Computed values

monoclinic GeSi2 in Cm, +0.8% strain applied along the [010] axis / PET-OMat-S (machine-learned potential) / atomic volume: 23.3 Å3/atom
monoclinic manganese cobalt nickel boride MnCoNi2B4 in Pm / PBE / atomic volume: 8.0 Å3/atom
monoclinic lanthanum yttrium lutetium oxide La2YLuO6 in Pm, -3.6% strain applied along the [010] axis / SevenNet-0 (machine-learned potential) / atomic volume: 15.4 Å3/atom
monoclinic tungsten rhenium tin selenide WReSnSe6 in Cm, biaxially strained by -2% in the (001) plane / PBE+D3(BJ) / atomic volume: 20.8 Å3/atom
trigonal niobium hemicarbide in P-3m1, biaxially strained by +0.8% in the (0001) plane / PBEsol / atomic volume: 13.9 Å3/atom
cubic Mg-Al compound Mg3Al in Pm-3m / CHGNet 0.3.0 (machine-learned potential) / atomic volume: 20.8 Å3/atom
monoclinic tantalum tungsten titanium carbide TaWTi6C8 in P2/m / PBEsol / atomic volume: 10.1 Å3/atom
trigonal In3GaSe2S2 in P3m1, biaxially strained by -3.6% in the (0001) plane / PET-OMat-S+D3(BJ) (machine-learned potential) / atomic volume: 25.3 Å3/atom